r2SCAN+rVV10 predicts that one Kr atom in amorphous-phase La2Si2O7 (at the saddle point of the hop through one cell's limiting aperture, centered 1.75 Å from the closest atom of the undeformed glass, nearest contact Kr–O 2.71 Å) (remark: a learned potential made the glass; bonds of the glass change; what the saddle joins is unconfirmed; one of the path's saddles is unconfirmed, so the barrier may be too low; a lower path may be missing) has a harmonic wavenumber of the guest with the glass held still (highest mode) of 200 cm-1 and a harmonic wavenumber of the guest with the glass held still (2nd highest mode) of 130 cm-1. r2SCAN+rVV10 gives one He atom in amorphous GeSe (at one cell's bottleneck, centred 2.15 Å from the nearest atom of the undisturbed glass, closest contact He to Se 2.60 Å, at the transition state) (remark: a learned potential made the glass) a harmonic wavenumber of the guest with the glass held still (highest mode) of 470 cm-1 and a harmonic wavenumber of the guest with the glass held still (2nd highest mode) of 300 cm-1. r2SCAN+rVV10 gives one H2O molecule in amorphous-phase GeS2 (at the saddle point of the hop through one cell's limiting aperture, centered 1.6 Å from the closest atom of the undeformed glass, nearest contact H–S 2.27 Å) (remark: a learned potential made the glass; a lower path may be missing) a harmonic wavenumber of the guest with the glass held still (7th highest mode) of 210 cm-1 and a harmonic wavenumber of the guest with the glass held still (8th highest mode) of 130 cm-1.